First-principles data

Calculations on the (001) surface of NaLi3Ge2 [Pnma] (ending in half a plane of Na over Li and, on the other side, ending in half a plane of Na over Ge) with r2SCAN yield a mean surface energy of 0.73 J/m² and a mean tensile surface stress averaged over directions of 0.2 N/m.

Calculations on the (101) facet of BaNiSn3 [I4mm, tetragonal] (a half layer of Ba termination above Sn and Ni and, on the other side, a half layer of Ba termination above Sn and Sn) with r2SCAN yield a mean surface energy of 0.72 J/m² and a mean tensile surface stress averaged over directions of 1.4 N/m.

With r2SCAN, we obtain for the (110) facet of skutterudite IrP3 (2 P termination above Ir2P2 and, on the other side, P termination above 2 P) a mean surface energy of 1.80 J/m² and a mean tensile surface stress averaged over directions of -0.3 N/m.

Calculations on the (02-21) facet of Cu4P10Sn [R3m, rhombohedral] (a half layer of P termination above Cu3P and, on the other side, a half layer of P termination above Sn, 3 P and CuP3) with r2SCAN yield a mean surface energy of 0.93 J/m² and a mean tensile surface stress averaged over directions of 1.2 N/m.

With r2SCAN, we obtain for the (101) surface of Sr3Cd8Ge4 [I4/mmm] (ending in Sr over Cd and Cd and, on the other side, ending in Cd over Cd and Ge) a mean surface energy of 0.83 J/m² and a mean tensile surface stress averaged over directions of 0.6 N/m.

With r2SCAN, we obtain for the (111) surface of EuPt4In [F-43m] (ending in 3 Pt over In and, on the other side, ending in Eu over Pt) a mean surface energy of 1.36 J/m² and a mean tensile surface stress averaged over directions of 1.5 N/m.

With r2SCAN, we obtain for the (001) facet of Ca2Ga3Rh4Zn [P-4m2, tetragonal] (Ga termination above 2 Rh and, on the other side, Ca termination above Rh) a mean surface energy of 1.36 J/m² and a mean tensile surface stress averaged over directions of 0.9 N/m.

Calculations on the (0001) facet of AlFe4Si2V [R-3m, rhombohedral] (a half layer of Fe termination above Al and, on the other side, a half layer of Fe termination above Si) with r2SCAN yield a mean surface energy of 3.11 J/m² and a mean tensile surface stress averaged over directions of 2.1 N/m.

Calculations on the (100) facet of Co4Pt5 [I4/mmm, tetragonal] (3 Pt termination above Co2Pt and, on the other side, Co2Pt termination above Co2Pt) with r2SCAN yield a mean surface energy of 2.11 J/m² and a mean tensile surface stress averaged over directions of 2.1 N/m.

Calculations on the (21-1) facet of GdO24Y15 [C2, monoclinic] (3 O termination above 3 O, 3 O, 3 O and GdY5 and, on the other side, 3 O termination above 3 O, 3 O, 3 O and 6 Y) with r2SCAN yield a mean surface energy of 1.07 J/m², a filled surface states above valence top of 0.48 eV, an empty surface states below conduction bottom of 0.47 eV and a mean tensile surface stress averaged over directions of 0.8 N/m.

Calculations on the (110) facet of Cu2HgSSe3Sn [Cm, monoclinic] (a half layer of Se termination above Cu and, on the other side, a half layer of Se termination above Hg) with r2SCAN yield a mean surface energy of 0.48 J/m² and a mean tensile surface stress averaged over directions of 0.2 N/m.

With r²SCAN+rVV10, we obtain for the (101) surface of CuGaGeTe4 [I-4] (ending in Te over Cu and, on the other side, ending in Te over Ge) a mean surface energy of 0.55 J/m² and a mean tensile surface stress averaged over directions of 0.4 N/m.